Computed values

crystal & symmetry & method & result \\
\hline
La$_{2}$RhZn$_{16}$ & R3m & DFT-r2SCAN & Drude plasma energy ħΩ_p 3.13 eV; root-mean-square Fermi velocity 3.77 ×10⁵ m/s; figure of merit ρ$_{0λ}$ 20.8 ×10⁻¹⁶ Ω m²; min. plasma freq. 3.04 eV; max. plasma freq. 3.29 eV; resistivity–mean free path product along the best axis 19.5 ×10⁻¹⁶ Ω m² \\
LiBaAgAs$_{2}$ & I$\bar{4}$m2 & DFT-r2SCAN & Drude plasma energy ħΩ_p 1.29 eV; root-mean-square Fermi velocity 3.64 ×10⁵ m/s; figure of merit ρ$_{0λ}$ 115 ×10⁻¹⁶ Ω m²; min. plasma freq. 1.22 eV; max. plasma freq. 1.41 eV; resistivity–mean free path product along the best axis 91.1 ×10⁻¹⁶ Ω m² \\
LaInGe & Cmcm & DFT-r2SCAN & Drude plasma energy ħΩ_p 3.28 eV; root-mean-square Fermi velocity 5.52 ×10⁵ m/s; figure of merit ρ$_{0λ}$ 27.0 ×10⁻¹⁶ Ω m²; min. plasma freq. 2.61 eV; max. plasma freq. 3.60 eV; resistivity–mean free path product along the best axis 22.2 ×10⁻¹⁶ Ω m² \\
Sc3Bi & I4/mmm & DFT-r2SCAN & Drude plasma energy ħΩ_p 2.82 eV; root-mean-square Fermi velocity 3.66 ×10⁵ m/s; figure of merit ρ$_{0λ}$ 24.6 ×10⁻¹⁶ Ω m²; min. plasma freq. 2.07 eV; max. plasma freq. 3.12 eV; resistivity–mean free path product along the best axis 20.3 ×10⁻¹⁶ Ω m² \\
TaFe$_{2}$Ni & P4/mmm & DFT-r2SCAN & Drude plasma energy ħΩ_p 4.15 eV; root-mean-square Fermi velocity 4.18 ×10⁵ m/s; figure of merit ρ$_{0λ}$ 13.0 ×10⁻¹⁶ Ω m²; min. plasma freq. 4.07 eV; max. plasma freq. 4.30 eV; resistivity–mean free path product along the best axis 11.3 ×10⁻¹⁶ Ω m² \\
Sr$_{3}$PdPt$_{8}$ & R$\bar{3}$m & DFT-r2SCAN & Drude plasma energy ħΩ_p 3.13 eV; root-mean-square Fermi velocity 3.48 ×10⁵ m/s; figure of merit ρ$_{0λ}$ 20.5 ×10⁻¹⁶ Ω m²; min. plasma freq. 2.24 eV; max. plasma freq. 3.49 eV; resistivity–mean free path product along the best axis 17.5 ×10⁻¹⁶ Ω m² \\
LaCuAs2 & P4/nmm & DFT-r2SCAN & Drude plasma energy ħΩ_p 5.09 eV; root-mean-square Fermi velocity 10.2 ×10⁵ m/s; figure of merit ρ$_{0λ}$ 21.5 ×10⁻¹⁶ Ω m²; min. plasma freq. 0.85 eV; max. plasma freq. 6.21 eV; resistivity–mean free path product along the best axis 14.5 ×10⁻¹⁶ Ω m² \\
CaCo2Ga2 & P4/nmm & DFT-r2SCAN & Drude plasma energy ħΩ_p 3.15 eV; root-mean-square Fermi velocity 3.53 ×10⁵ m/s; figure of merit ρ$_{0λ}$ 18.2 ×10⁻¹⁶ Ω m²; min. plasma freq. 1.45 eV; max. plasma freq. 3.71 eV; resistivity–mean free path product along the best axis 13.0 ×10⁻¹⁶ Ω m² \\
Y$_{2}$Co$_{2}$In$_{2}$C & C2/m & DFT-r2SCAN & Drude plasma energy ħΩ_p 2.20 eV; root-mean-square Fermi velocity 2.80 ×10⁵ m/s; figure of merit ρ$_{0λ}$ 30.9 ×10⁻¹⁶ Ω m²; min. plasma freq. 1.38 eV; max. plasma freq. 2.55 eV; resistivity–mean free path product along the best axis 23.6 ×10⁻¹⁶ Ω m² \\
Y$_{2}$NiRh$_{3}$ & R$\bar{3}$m & DFT-r2SCAN & Drude plasma energy ħΩ_p 3.42 eV; root-mean-square Fermi velocity 3.44 ×10⁵ m/s; figure of merit ρ$_{0λ}$ 15.7 ×10⁻¹⁶ Ω m²; min. plasma freq. 3.40 eV; max. plasma freq. 3.44 eV; resistivity–mean free path product along the best axis 15.3 ×10⁻¹⁶ Ω m² \\
Ag$_{2}$InAl$_{2}$ & P4/mbm & DFT-r2SCAN & Drude plasma energy ħΩ_p 6.49 eV; root-mean-square Fermi velocity 10.6 ×10⁵ m/s; figure of merit ρ$_{0λ}$ 12.7 ×10⁻¹⁶ Ω m²; min. plasma freq. 6.45 eV; max. plasma freq. 6.56 eV; resistivity–mean free path product along the best axis 11.7 ×10⁻¹⁶ Ω m² \\
ZrVSe4 & C2/m & r2SCAN+rVV10 & Drude plasma energy ħΩ_p 1.84 eV; root-mean-square Fermi velocity 3.45 ×10⁵ m/s; figure of merit ρ$_{0λ}$ 53.5 ×10⁻¹⁶ Ω m²; min. plasma freq. 1.20 eV; max. plasma freq. 2.14 eV; resistivity–mean free path product along the best axis 39.6 ×10⁻¹⁶ Ω m² \\
NbPd$_{12}$Al$_{3}$ & P4/mmm & DFT-r2SCAN & Drude plasma energy ħΩ_p 3.24 eV; root-mean-square Fermi velocity 3.52 ×10⁵ m/s; figure of merit ρ$_{0λ}$ 19.1 ×10⁻¹⁶ Ω m²; min. plasma freq. 2.30 eV; max. plasma freq. 3.62 eV; resistivity–mean free path product along the best axis 16.4 ×10⁻¹⁶ Ω m² \\
La4Co2Rh & I-42d & DFT-r2SCAN & Drude plasma energy ħΩ_p 1.93 eV; root-mean-square Fermi velocity 1.90 ×10⁵ m/s; figure of merit ρ$_{0λ}$ 28.5 ×10⁻¹⁶ Ω m²; min. plasma freq. 1.92 eV; max. plasma freq. 1.93 eV; resistivity–mean free path product along the best axis 27.7 ×10⁻¹⁶ Ω m² \\
Rh7Bi & Fm-3m & DFT-r2SCAN & Drude plasma energy ħΩ_p 5.57 eV; root-mean-square Fermi velocity 4.03 ×10⁵ m/s; figure of merit ρ$_{0λ}$ 6.85 ×10⁻¹⁶ Ω m² \\
LaRuPO & P4/nmm & DFT-r2SCAN & Drude plasma energy ħΩ_p 2.64 eV; root-mean-square Fermi velocity 3.85 ×10⁵ m/s; figure of merit ρ$_{0λ}$ 32.8 ×10⁻¹⁶ Ω m²; min. plasma freq. 0.58 eV; max. plasma freq. 3.21 eV; resistivity–mean free path product along the best axis 23.1 ×10⁻¹⁶ Ω m² \\
CaIrAuGa$_{2}$ & P4/nmm & DFT-r2SCAN & Drude plasma energy ħΩ_p 4.94 eV; root-mean-square Fermi velocity 6.36 ×10⁵ m/s; figure of merit ρ$_{0λ}$ 13.6 ×10⁻¹⁶ Ω m²; min. plasma freq. 3.84 eV; max. plasma freq. 5.41 eV; resistivity–mean free path product along the best axis 11.3 ×10⁻¹⁶ Ω m² \\
Y5In3 & Cmmm & DFT-r2SCAN & Drude plasma energy ħΩ_p 2.01 eV; root-mean-square Fermi velocity 2.57 ×10⁵ m/s; figure of merit ρ$_{0λ}$ 33.3 ×10⁻¹⁶ Ω m²; min. plasma freq. 1.39 eV; max. plasma freq. 2.31 eV; resistivity–mean free path product along the best axis 24.7 ×10⁻¹⁶ Ω m² \\
Ba$_{2}$Pd$_{6}$AuB & R$\bar{3}$m & DFT-r2SCAN & Drude plasma energy ħΩ_p 2.68 eV; root-mean-square Fermi velocity 5.21 ×10⁵ m/s; figure of merit ρ$_{0λ}$ 37.6 ×10⁻¹⁶ Ω m²; min. plasma freq. 2.64 eV; max. plasma freq. 2.78 eV; resistivity–mean free path product along the best axis 33.0 ×10⁻¹⁶ Ω m² \\
Ti6VBi & Amm2 & DFT-r2SCAN & Drude plasma energy ħΩ_p 1.20 eV; root-mean-square Fermi velocity 1.32 ×10⁵ m/s; figure of merit ρ$_{0λ}$ 50.7 ×10⁻¹⁶ Ω m²; min. plasma freq. 1.15 eV; max. plasma freq. 1.27 eV; resistivity–mean free path product along the best axis 45.7 ×10⁻¹⁶ Ω m² \\
Ba5ZnGa2 & I4/mcm & DFT-r2SCAN & Drude plasma energy ħΩ_p 1.53 eV; root-mean-square Fermi velocity 2.48 ×10⁵ m/s; figure of merit ρ$_{0λ}$ 56.6 ×10⁻¹⁶ Ω m²; min. plasma freq. 1.43 eV; max. plasma freq. 1.57 eV; resistivity–mean free path product along the best axis 53.9 ×10⁻¹⁶ Ω m² \\
Mg$_{16}$MoAl$_{12}$ & R3m & DFT-r2SCAN & Drude plasma energy ħΩ_p 2.52 eV; root-mean-square Fermi velocity 3.68 ×10⁵ m/s; figure of merit ρ$_{0λ}$ 32.2 ×10⁻¹⁶ Ω m²; min. plasma freq. 2.47 eV; max. plasma freq. 2.62 eV; resistivity–mean free path product along the best axis 28.9 ×10⁻¹⁶ Ω m² \\
BaPt$_{2}$BiAs & P2$_{1}$/m & DFT-r2SCAN & Drude plasma energy ħΩ_p 3.45 eV; root-mean-square Fermi velocity 4.10 ×10⁵ m/s; figure of merit ρ$_{0λ}$ 19.2 ×10⁻¹⁶ Ω m²; min. plasma freq. 2.52 eV; max. plasma freq. 4.24 eV; resistivity–mean free path product along the best axis 12.5 ×10⁻¹⁶ Ω m² \\
MnCoRuSn & F-43m & DFT-r2SCAN & Drude plasma energy ħΩ_p 3.76 eV; root-mean-square Fermi velocity 5.04 ×10⁵ m/s; figure of merit ρ$_{0λ}$ 17.6 ×10⁻¹⁶ Ω m² \\